Calculated properties

Q: What does DFT-PBEsol give for the lead cadmium tin telluride Pb3CdSn2Te6 in Cmmm?
A: The heat of formation is -0.3 eV/atom.

Experiment gives SiO2 (amorphous) an ionisation energy of 9.4 eV.
Task: estimate the DFT-PBE result for a silicon dioxide(010) slab in Cc (4.4 Å thick).
Answer: ionisation energy 8.3 eV